Simulation summary

rhodium cluster containing 5 atoms, supported on silver(111) (unreacted with the surface) was studied in RPBE (remark: the same calculation in r2SCAN+rVV10 missed its lab check), where its energy of the heaped or upright form less the flat-lying form equals 0.10 eV. Within r2SCAN ΔSCF on r2SCAN+rVV10 geometries, a C atom (bonded to H and 2 C; one of 5 alike) of intact adsorbed aniline on clean α-Al2O3(0001) slab (coverage 0.73 per nm²) (remark: not checked against measurements) is found to have a core-level C 1s binding-energy shift (relative to C bonded to H and 2 C in gaseous aniline, 1.39 and 1.39 Å from its heavy neighbours) of 1.03 eV, an initial-state part of the C 1s shift (relative to C bonded to H and 2 C in gaseous aniline, 1.39 and 1.39 Å from its heavy neighbours) of 1.83 eV and a final-state (screening) part of the C 1s shift (relative to C bonded to H and 2 C in gaseous aniline, 1.39 and 1.39 Å from its heavy neighbours) of -0.80 eV. the fragmentation SiI2N(CH3)2(a) → N(CH3)2(a) + SiI2(a) on (210)-oriented TiSi with silicon termination (axis convention b < c < a) was studied in harmonic transition-state theory on r2SCAN+rVV10//rev-vdW-DF2 (remark: the same calculation in rev-vdW-DF2 missed its lab check on barriers; a bond is so stretched that an adsorbate may be little more than its pieces; the barrier may be too low, as DFT didn't follow the whole path), where its log10 of the reverse rate constant in s⁻¹ at 300 °C, per site at unit coverages equals 1.7. crystalline germanium (Fd-3m) with 3.4×10²⁰ cm⁻³ of bismuth impurities occupying 0.781% of the lattice sites (periodic array of neutral dopants, at the undoped r2SCAN lattice, no spin-orbit coupling, conduction band edge taken at L) was studied in HSE06 on r2SCAN geometries (remark: not checked against measurements), where its EF relative to the CB edge (undoped host, rigid bands, equal number of added electrons) equals 0.293 eV and its rigid-band density of states at the Fermi level of the undoped host at the same electron concentration equals 2e+21 per eV per cm³. An O atom (bonded to 2 In, 1 Ga and 1 Zn at 1.84 to 2.45 Å) in amorphous InGaZnO4 of low density (5.53 g/cm³) (defect-free, quenched sample 5) was studied in DFT (r2SCAN) (remark: such values missed their lab check; a learned potential made the glass), where its ¹⁷O quadrupolar coupling constant C_Q equals 3.48 MHz and its quadrupole asymmetry parameter η equals 0.80. Within HSE06 (partly with r2SCAN force constants) + T-matrix and Boltzmann transport, interstitial Ag in diamond cubic Si in Fd-3m (charge +1, no free-carrier scattering) (remark: the same calculation in r2SCAN missed its lab check on dopants that give free carriers) is found to have a defect density threshold for 10% suppression of κph at T = 300 K of 2.1e+18 cm^-3 and a defect density threshold for 50% suppression of κph at T = 300 K of 5.1e+19 cm^-3. Mg/Mo(110) (single adatom) was studied in r2SCAN+rVV10, where its d_min(adatom–Mo) at the lowest-energy adsorption site equals 2.78 Å, its vertical adatom height in the most favourable adsorption site, referenced to the clean surface's outermost atom equals 2.25 Å, its Bader charge in the ground-state adsorption site equals 1.07 e and its magnitude of the Hirshfeld atomic spin population N↑ − N↓ of the adatom at the minimum-energy site equals 0.00 μ_B. Al3Ti-on-Al3Ti(110) thermal ALD (Al-terminated starting surface, Ti(CH3)Cl3 pulse, then Al(CH3)2Cl pulse, then H2 pulse) (doses: 10 Pa for 2 s then 100 Pa for 10 s then 100 Pa for 10 s, with 5 s purges) was studied in a mean-field microkinetic model on RPBE//rev-vdW-DF2 (worse than guessing on published processes) (remark: this model missed its lab check; the model has no sink for the precursor's carbon, so any that stays limits growth; saturation is unsure, as dense layers rebuild the surface; no growth of Al3Ti, with solid TiC favoured; that may be false, as this functional puts deposition too far uphill; not yet steady), where its net growth per cycle (GPC) of Al at 100 °C equals -0.021 atoms/nm² and its net growth per cycle (GPC) of Ti at 100 °C equals 0.00 atoms/nm². Si:HfO2 in the antipolar Pbca phase, 6.25 cation% Si (clamped to the polar phase's (111) plane at -2% biaxial strain, in its own lowest orientation, one quasi-random Hf30Si2O64 cell) was studied in r2SCAN+rVV10, where its V per cation equals 31.92 Å3 and its σ∥ (mean in-plane stress, tensile positive) equals -5.8 GPa. (diisopropylamino)silane adsorbed on a full inhibitor layer of aniline (bound by aniline → C6H6N* + ½ H2; 2.0 per nm²) on W(110) (clean surface) (1.48 nm² cell) was studied in transition-state theory on r2SCAN+rVV10 (remark: not checked against measurements; with estimated vibrations), where its molecular desorption activation energy from the local Arrhenius slope at 250 °C equals 3.72 eV, its log10 of the prefactor of molecular desorption in s⁻¹ at 250 °C equals 18.7, its lg(k_des/s⁻¹), molecular desorption, T = 150 °C equals -25.6, its lg(k_des/s⁻¹), molecular desorption, T = 250 °C equals -17.1 and its lg(k_des/s⁻¹), molecular desorption, T = 350 °C equals -11.3. Within HSE06 + Boltzmann transport with a constant relaxation time, Ge3LaTi in #194 (r2SCAN structure) (remark: the same calculation in r2SCAN missed its lab check on Hall coefficients for a constant mean free path; a component's sign depends on the scattering that is assumed) is found to have a low-field Hall coefficient R0 for H ∥ a at T = 295 K of 0.724 ×10⁻¹⁰ m³/C, an ordinary part of the weak-field Hall coefficient at 295 K for H//c (RH < 0 if electron-like) of -7.01 ×10⁻¹⁰ m³/C and a 295 K ordinary Hall coeff. (low field, avg. over directions, − for electrons, + for holes) of -1.85 ×10⁻¹⁰ m³/C. Within rev-vdW-DF2//r2SCAN+rVV10, the reaction [C2H5O]* + Ru(EtCp)2 → EtCp* + [C2H5O]Ru(EtCp) (Ru(EtCp)2 = bis(ethylcyclopentadienyl)ruthenium) at a full inhibitor layer of ethanol (bound by EtOH → C2H5O* + ½ H2; 5.7 per nm²) on bare Ru(0001) (1.57 nm² cell) (remark: not checked against measurements; from a constrained structure, not a true saddle; the top may be a constrained point on the way into the layer) is found to have a TS energy relative to separated reactants of 2.66 eV. Y-substituted polar orthorhombic ZrO2 with Y on 6.25% of cation sites, having compensating vacancies on 1.56% and uncompensated vacancies on 3.12% of its O sites (stress-free, one quasi-random Zr30Y2O61 cell, single domain, axis 1 the long one and 3 along the polarization as counted from fluorite) was studied in DFT-LDA (remark: not checked against measurements), where its piezoelectric coefficient e33 equals -1.83 C/m², its piezoelectric coefficient e31 equals -0.62 C/m², its piezoelectric coefficient e32 equals -1.44 C/m², its piezoelectric coefficient e15 equals -0.05 C/m² and its piezoelectric coefficient e24 equals 0.77 C/m². A substitutional W impurity at the Mo site (WMo) in MoN in #62 was studied in DFT (r2SCAN) (remark: not checked against measurements; the perfect host can distort, which makes this less sure), where its dissolution energy of W with elemental bulk W and Mo as reference states equals 0.38 eV. the reaction AlH(CH3)Cl* → AlH(CH3)* + Cl* on Al-terminated θ-CuAl2(001) was studied in RPBE//rev-vdW-DF2 (remark: this method puts whole depositions too far uphill), where its reaction energy with each species adsorbed separately equals 0.02 eV. Within HSE06 on r2SCAN geometries, an In atom (bonded to 4 O at 2.02 to 2.18 Å) in amorphous InGaZnO_x (In/Ga/Zn molar ratio 5/1/3) (defect-free, quenched sample 3) (remark: such values missed their lab check, which had only other elements; a learned potential made the glass) is found to have a C_Q (e²qQ/h) of ¹¹⁵In of -303 MHz. Within ωB97M-V//ωB97X-D3(BJ), the gas-phase dissociative electron attachment e⁻ + SiMe2I → SiMe2⁻ + I (remark: not checked against measurements) is found to have a thermodynamic energy threshold E_thr at 0 K of 1.84 eV. Within DFT (PBEsol), the band of the symmetric Si-Cl stretch of Cl bonded to Si (one mode per cell) at the reacting site after the step O-H* + Si2Cl6 → O-Si(SiCl3)Cl2* + HCl (SiCl3 = trichlorosilyl) on amorphous SiO2 with 4.1 OH per nm² (1.5 nm² cell) (remark: such values missed their lab check in r2SCAN+rVV10; one small patch, and a learned potential made the glass; the product may have lower forms; less sure, as it couples to atoms that were held) is found to have a harmonic wavenumber of 468 cm-1. Within rev-vdW-DF2, one Bi atom on free-standing monolayer 1H-TaS2 with one S vacancy in the upper face (at the transition state for passing through) is found to have a height relative to the layer mid-plane (negative below) of -0.87 Å, an electrons lost by Bi according to Bader charge analysis of 0.02 e, a Hirshfeld moment on Bi of 0.00 μ_B, a total magnetisation of 0 μ_B, a nearest-neighbour Bi–S distance of 2.49 Å and a nearest-neighbour Bi–Ta distance of 2.73 Å. The reaction OH* + EtSH → SEt* + H2O (surface group's replacement) on hydroxylated (001) surface of anatase TiO2, bearing 4.7 terminal OH groups per square nanometre (1.28 nm² cell) was studied in transition-state theory on rev-vdW-DF2//r2SCAN+rVV10 (remark: not checked against measurements; the barrier may be largely the molecule's release from another site; the products lie above the transition state), where its log10(rate/s⁻¹) per free site from the gas at 1 Torr, 100 °C equals -2.7, its log10(rate/s⁻¹) per free site from the gas at 1 Torr, 200 °C equals -2.0, its log10(rate/s⁻¹) per free site from the gas at 1 Torr, 300 °C equals -1.5, its log10(rate/s⁻¹) per free site from the gas at 1 Torr, 400 °C equals -1.1, its log10[k(100 °C)/s⁻¹], starting from the adsorbed state equals 2.7 and its log10[k(200 °C)/s⁻¹], starting from the adsorbed state equals 4.8. Within r2SCAN+rVV10, pseudomorphic Ru on monolayer h-BN (1 monolayer) is found to have a WF of 5.55 eV, a minimum first-layer–substrate N distance of 3.47 Å, an average Bader charge of the first-layer atoms of 0.00 e, an abs(ms) per atom in the topmost layer, Hirshfeld partitioning of 1.41 μ_B and a top-layer εd relative to EF of -1.45 eV. the gas-phase reaction InH2(hmds) → InH2 + hmds (hmds: bis(trimethylsilyl)amido) was studied in PBE0-D3(BJ), where its r(In-N), leaving ligand, reactant geometry equals 2.057 Å, its total Mayer-Wiberg bond order to the leaving ligand equals 0.85, its relaxed bond stiffness (inverse compliance) of the bond being cleaved equals 241 N/m, its Bader fragment charge of the leaving ligand before dissociation equals -0.57 e and its unrelaxed electronic dissociation energy equals 353 kJ/mol. Th at the coincidence interface of Ir(111) with TiN(001) (one solute atom per 1.02 nm², matched at 16:11 surface cells, rotated by 4.3°, TiN strained by 3.6% and 0.3%) was studied in DFT (r2SCAN) (remark: this method missed its lab check; an idealized interface, with no sites tried inside the TiN), where its Δ(2γ_int) per solute atom in the Rice-Wang model, solute on the Ir fracture surface (negative = embrittling) equals -2.77 eV and its change in ideal work of separation per area, solute remaining on the Ir surface equals -0.43 J/m2. scission of surface-bound CH3N(CH)CH into surface-bound CH3NCH and CH on Ni(111) was studied in optB88-vdW//rev-vdW-DF2 (remark: the same calculation in rev-vdW-DF2 missed its lab check), where its reaction barrier measured from the adsorbed reactant equals 0.60 eV.